DFT (r2SCAN) run on ordered Hg0.2Cd0.8O [I4/m] finished: incompressibility = 146 GPa
r2SCAN+D4 run on GeTe [Cmc21] finished: ρ = 5.79 g/cm³, energy relative to the most stable decomposition products = 45 meV atom⁻¹; vs measured: GeTe (R3m): density 6.17 g/cm³ (single crystal, 298 K)
phonons alone in r2SCAN, at 300 K run on Na2Sr2N [P-3m1], spin-orbit: if heavy finished: ρph(300 K) from r2SCAN with any SOC correction = 8.68 μΩ-cm, r2SCAN electron mean free path at 300 K, including any spin-orbit correction = 27.6 nm
DFT (r2SCAN) run on LiPd3H4 [Pbam] finished: shear modulus = 23 GPa, elastic modulus (E) = 64 GPa
DFT (r2SCAN) run on PdAu4Be5 [P4/mmm] finished: incompressibility = 165 GPa
r2SCAN+rVV10 run on GaAl2 [P4/nmm] finished: average interband ε2 from 800 to 2500 nm = 66.7, ⟨σ_abs⟩/V over the 700–1350 nm band for a small sphere in H₂O = 0.8 μm² per μm³, ⟨σ_abs⟩/V over the 400–700 nm band for a small sphere in H₂O = 2.1 μm² per μm³
r2SCAN+U run on K2GaV3O10 [Pna2_1] finished: calculated E_gap = 2.5 eV
r2SCAN+rVV10 run on Ba2MnTe6 [Amm2] finished: largest atomic magnetic moment = 4.29 Bohr magnetons, μ_0M_s = 0.00 T, Fermi-level spin polarization magnitude = 0.00 %, energy change from FM to the most stable non-FM ordering = -99 meV per magnetic atom
r2SCAN+rVV10 run on Cs2Cd3SnSe6 [C2/c] finished: formation energy from the elements = -0.9 eV per atom
hybrid DFT (HSE06) run on AlSiCN [P3m1] finished: calculated E_gap = 4.1 eV
r2SCAN+U run on Tl3Cu2V2O8 [P-1] finished: energy change from FM to the most stable non-FM ordering = -2 meV per magnetic atom
DFT (r2SCAN) run on Li3Ag2F4 [P3m1] finished: volume = 12 A^3/atom